DFT results

At the PET-OMat-S (machine-learned potential) level, CaAs2 in P21/m shows a heat of formation of -0.73 eV per atom.
According to r²SCAN, ordered Sr0.75Ca1.25As in C2 (strained +2.25% in shear between [010] and [001]) has a softest optical mode frequency at q = 0 (negative if unstable) of 36.61 cm^-1.